Simulation summary

## RuAl(110) with 1.0 Br per nm² on its terrace, etch step *Ru + *Br → RuBr(g) (the Ru is an adatom, and takes Br from the terrace), 1.00 nm² cell
r2SCAN+rVV10 results
remark: r2SCAN+rVV10's magnetism here may be an artefact
TS Bader partial charge on the reacting Br atom: -0.52 e